Computed values

## AgInLaZn (space group F-43m, No. 216)
DFT (PBEsol) results
enthalpy of formation: -0.38 eV/atom

## AlGe2InSr (space group P3m1, No. 156)
MS0 results
remark: doubtful: it includes the strain energy of another functional's geometry
enthalpy of formation: -0.35 eV/atom

## Cl6InTlZn (space group P312, No. 149)
HSE06 hybrid DFT results
enthalpy of formation: -1.23 eV/atom

## Ta2Sn2S7Se (space group P3m1)
HSE06 hybrid DFT results
remark: doubtful: it includes the strain energy of another functional's geometry
enthalpy of formation: -0.71 eV/atom